{"formula": "thermal ALD of TiSi2 on Si-terminated C54-TiSi2(111) from Ti(N(CH3)2)4, then SiH4, then H2", "case": "doses: 10 Pa for 2 s then 100 Pa for 10 s then 100 Pa for 10 s, with 5 s purges", "xc": "a mean-field microkinetic model on rev-vdW-DF2 (worse than guessing on published processes)", "remark": "this model missed its lab check; growth from the precursor alone may be false; the model has no sink for the precursor's carbon, so any that stays limits growth; saturation is unsure, as dense layers rebuild the surface; no growth of TiSi2, with solid SiC favoured; that may be false, as this functional puts deposition too far uphill; the precursor alone deposits more if its residues can form a compound", "net Si growth per cycle (300 °C) [atoms/nm²]": 0.0077, "net Ti growth per cycle (300 °C) [atoms/nm²]": 0.00, "net Si growth per cycle (400 °C) [atoms/nm²]": 0.040, "net Ti growth per cycle (400 °C) [atoms/nm²]": 0.020}
{"formula": "thermal ALD cycle W(CH₃)₆ → purge → SiH₃N(CH₃)₂ → purge for WSi₂ on Si-terminated WSi₂(112) of the tetragonal phase", "case": "doses: 10 Pa for 2 s then 100 Pa for 10 s, with 5 s purges", "xc": "a mean-field microkinetic model on r²SCAN+rVV10//rev-vdW-DF2 (worse than guessing on published processes)", "remark": "this model missed its lab check; growth from the precursor alone may be false; the model has no sink for the precursor's carbon, so any that stays limits growth; saturation is unsure, as dense layers rebuild the surface; no growth of WSi2, with solid SiC favoured; that may be false, as this functional puts deposition too far uphill", "net Si growth per cycle (100 °C) [atoms/nm²]": 0.00, "net W growth per cycle (100 °C) [atoms/nm²]": 0.00}
{"formula": "thermal ALD cycle TaBr₅ → purge → SiHCl₃ → purge → H₂ → purge for TaSi₂ on the Si-terminated (101̄2) surface of TaSi₂", "case": "doses: 10 Pa for 2 s then 100 Pa for 10 s then 100 Pa for 10 s, with 5 s purges", "xc": "a mean-field microkinetic model on rev-vdW-DF2 (worse than guessing on published processes)", "remark": "this model missed its lab check; some by-products' volatility is assumed; saturation is unsure, as dense layers rebuild the surface; no growth of TaSi2; that may be false, as this functional puts deposition too far uphill; not yet steady", "net Si growth per cycle (100 °C) [atoms/nm²]": -0.015, "net Ta growth per cycle (100 °C) [atoms/nm²]": 0.00, "net Si growth per cycle (200 °C) [atoms/nm²]": -0.095, "net Ta growth per cycle (200 °C) [atoms/nm²]": 0.00}